First-principles data

DD-PBE0 on HSE06 geometries gives the Cd_{Ga}–Cd_{Ga} center in hexagonal GaN (charge +1, spin 3/2, about C1 symmetry, nucleus: Cd with 4 N at 2.11 to 2.19 Å, part of the defect, 2.14 Å from the atom with the most spin) (remark: the isotropic part lacks core polarization) an isotropic hyperfine parameter a(¹¹¹Cd) of 227 MHz and a b(¹¹¹Cd) [A∥ = a + 2b] of 8.10 MHz.